Simulation summary

formula  symmetry  functional  remark  energy relative to the composition-weighted average of ZrCoCu2 and TiCoCu2 in their I4/mmm forms [meV per atom]
orthorhombic ZrTi2Co3Cu6  Fmmm, no. 69  DFT (LDA)  doubtful: it includes the strain energy of another functional's geometry  9.000